{"formula": "tetragonal ordered Pd5Zn0.5Cd0.5", "sg": "P4/mmm, tetragonal", "xc": "MACE-MPA-0 (machine-learned potential)", "mixing enthalpy with respect to P4/mmm Pd5Zn and P4/mmm Pd5Cd [meV atom⁻¹]": 15.01}